When V2C [Pbcn] is calculated with r2SCAN meta-GGA, the average imaginary part of the interband relative permittivity (800–2500 nm) is 45.

We ran r2SCAN meta-GGA on Hf2ZrC2 [R-3m] and found that its average imaginary part of the interband relative permittivity (800–2500 nm) is 22.

When tetragonal Pd₆TaSc [P4/mmm] is calculated with r2SCAN meta-GGA, the average imaginary part of the interband relative permittivity (800–2500 nm) is 19.

We ran r2SCAN meta-GGA on tetragonal Mn₂Ti₃ [P4/mmm] and found that its average imaginary part of the interband relative permittivity (800–2500 nm) is 38.